{"formula": "α-cristobalite SiO2(101) with 4.9 single Si-OH groups per nm²", "case": "reaction O-Cu(acac)* + N2H4 → O-Cu(NHNH2)* + Hacac (co-reactant's ligand exchange; following O-H* + Cu(acac)2 → O-Cu(acac)* + Hacac; the grafted Cu is bonded to one O of the surface), in-plane supercell area 1.63 nm²", "xc": "r²SCAN+rVV10", "remark": "this method missed its lab check on barriers", "activation energy with respect to the adsorbed reactant [eV]": 1.60, "E_TS − E(separated reactants) [eV]": 0.16, "reverse activation barrier measured from the adsorbed final state [eV]": 0.06, "energetic span δE, max(E_j − E_i) with state j after state i, desorption included [eV]": 1.86}